## zircon-type GdVO<sub>4</sub>, (100) facet, 3.6 Å thick layer
HSE06 results
theoretical bandgap energy: 4.85 eV